Task: estimate the DD-r²SCAN result for a N-on-Si antisite (N_Si) in beta-silicon nitride (total magnetic moment 1 μB for q = +2 and 0 μB for q = +1) (remark: a lower electronic state was found; such values missed their lab check).
Answer: vertical emission energy for radiative electron capture at charge state +2 4.51 eV and vertical valence-band-to-defect transition energy, initial charge +2 2.44 eV

Q: What does HISS give for Mg on Ga's site in beta-Ga2O3 (space group C2/m) (on the Ga site with 6 O neighbours at a mean 2.00 Å, net spin 1 μB at charge 0 and 0 μB at charge -1) (remark: this level is far from its measurements; such values missed their lab check)?
A: The vertical emission energy for radiative electron capture at charge state 0 is 2.42 eV and the vertical optical ionization energy, electron to the conduction band, initial charge state -1 is 5.33 eV.

Q: What does HSE06 give for interstitial Au in α-Al2O3 (space group R-3c) (net spin 0 μB at charge +5 and 1 μB at charge +4) (remark: the same atoms are lower as another defect; one charge is never the lowest (negative U); an unsure charge correction; such energies were too low in their lab check)?
A: The vertical emission energy for radiative electron capture at charge state +5 is 6.34 eV and the vertical valence-band-to-defect transition energy, initial charge +5 is 1.78 eV.

Q: What does DD-r²SCAN give for interstitial F in monoclinic ZrO2 (space group P21/c) (net spin 1 μB at charge 0 and 0 μB at charge -1, in a metastable form at charge -1) (remark: the host also self-traps holes; such values missed their lab check)?
A: The vertical photoluminescence energy for hole capture at charge -1 is 0.54 eV and the vertical valence-band-to-defect transition energy, initial charge 0 is 3.99 eV.

Task: estimate the HISS result for a vacancy of O in monoclinic HfO2 (space group P21/c) (on the O site with 3 Hf neighbours at a mean 2.08 Å, net spin 0 μB at charge +2 and 1 μB at charge +1) (remark: such values missed their lab check).
Answer: vertical emission energy for radiative electron capture at charge state +2 0.98 eV and vertical optical ionization energy, electron to the conduction band, initial charge state +1 3.68 eV

Task: estimate the HISS result for H in an interstitial position (H_i) in wurtzite aluminum nitride (total magnetic moment 1 μB for q = 0 and 0 μB for q = -1) (remark: one charge is never the lowest (negative U); such values missed their lab check).
Answer: vertical emission energy for radiative electron capture at charge state 0 2.23 eV, vertical optical ionization energy, electron to the conduction band, initial charge state -1 5.19 eV, vertical photoluminescence energy for hole capture at charge -1 1.43 eV and vertical valence-band-to-defect transition energy, initial charge 0 4.39 eV

Q: What does HSE06 give for Ir in an interstitial position (Ir_i) in diamond cubic silicon (space group Fd-3m, #227) (total magnetic moment 0 μB for q = +1 and 1 μB for q = 0) (remark: the spin is unsure; such energies were too low in their lab check)?
A: The vertical emission energy for radiative electron capture at charge state +1 is 0.72 eV, the vertical optical ionization energy, electron to the conduction band, initial charge state 0 is 0.95 eV, the vertical photoluminescence energy for hole capture at charge 0 is 0.19 eV and the vertical valence-band-to-defect transition energy, initial charge +1 is 0.42 eV.

Task: estimate the DD-r²SCAN result for C in an interstitial position (C_i) in germanium-I (total magnetic moment 1 μB for q = +1 and 0 μB for q = 0) (remark: the spin is unsure; such values missed their lab check).
Answer: vertical emission energy for radiative electron capture at charge state +1 0.29 eV, vertical optical ionization energy, electron to the conduction band, initial charge state 0 0.66 eV and vertical valence-band-to-defect transition energy, initial charge +1 0.42 eV

Task: estimate the HISS result for a Si vacancy complexed with a B-for-Ge substitution (V_Si–B_Ge) in zinc-blende Si0.5Ge0.5 (atomically ordered alloy, net magnetization 0 μB/cell (q = +1), 1 μB/cell (q = 0)) (remark: such values missed their lab check).
Answer: vertical emission energy for radiative electron capture at charge state +1 0.99 eV, vertical optical ionization energy, electron to the conduction band, initial charge state 0 1.25 eV, vertical photoluminescence energy for hole capture at charge 0 0.10 eV and vertical valence-band-to-defect transition energy, initial charge +1 0.36 eV

Q: What does HSE06 give for W on Hf's site in HfZrO4 (space group Pc) (net spin 2 μB at charge 0 and 3 μB at charge -1) (remark: the host also self-traps holes; such energies were too low in their lab check)?
A: The vertical photoluminescence energy for hole capture at charge -1 is 3.35 eV.

Task: estimate the HSE06 result for a Nb-for-Si substitution (Nb_Si) in 4H-silicon carbide (Si(k) site, total magnetization 0 μ_B (q = +1) and 1 μ_B (q = 0)) (remark: such energies were too low in their lab check).
Answer: vertical emission energy for radiative electron capture at charge state +1 0.70 eV, vertical optical ionization energy, electron to the conduction band, initial charge state 0 1.42 eV, vertical photoluminescence energy for hole capture at charge 0 1.72 eV and vertical valence-band-to-defect transition energy, initial charge +1 2.44 eV

Task: estimate the DD-r²SCAN result for P on O's site in α-quartz SiO2 (space group P3221) (net spin 1 μB at charge +2 and 2 μB at charge +1, in a metastable form at charge +2) (remark: it has rearranged away from the named sites; the spin is unsure; such values missed their lab check).
Answer: vertical emission energy for radiative electron capture at charge state +2 4.35 eV, vertical optical ionization energy, electron to the conduction band, initial charge state +1 10.21 eV, vertical photoluminescence energy for hole capture at charge +1 0.37 eV and vertical valence-band-to-defect transition energy, initial charge +2 6.23 eV

Q: What does DD-r²SCAN give for B on Ga's site next to a vacancy of Ga in wurtzite GaN (space group P63mc) (net spin 1 μB at charge +2 and 0 μB at charge +1, in a metastable form at charge +1) (remark: the same atoms are lower as another defect; the spin is unsure; may be a broken-symmetry spin state; such values missed their lab check)?
A: The vertical emission energy for radiative electron capture at charge state +2 is 2.17 eV, the vertical optical ionization energy, electron to the conduction band, initial charge state +1 is 3.51 eV, the vertical photoluminescence energy for hole capture at charge +1 is 0.18 eV and the vertical valence-band-to-defect transition energy, initial charge +2 is 1.52 eV.

Task: estimate the r2SCAN result for an O vacancy complexed with a Ga-on-Zn antisite (V_O–Ga_Zn) in IGZO (space group P2/m, #10) (cations ordered, O site, first shell of 2 Ga + 2 Zn with mean distance 1.99 Å, m_tot = 1 μB at q = +2 and 0 μB at q = +1, metastable (not lowest-energy) state at q = +2) (remark: one charge is never the lowest (negative U); the pair isn't bound at some charges; such energies were too low in their lab check).
Answer: vertical emission energy for radiative electron capture at charge state +2 0.10 eV and vertical valence-band-to-defect transition energy, initial charge +2 1.69 eV

Q: What does HSE06 give for a Mo-for-In substitution (Mo_In) in bixbyite indium oxide (on In bonded to 6 O at 2.19 Å on average, magnetization 1 μB per cell at charge +2 and 2 μB per cell at charge +1, not the lowest-energy form at charge +2) (remark: the host also self-traps holes; such energies were too low in their lab check)?
A: The vertical photoluminescence energy for hole capture at charge +1 is 1.27 eV.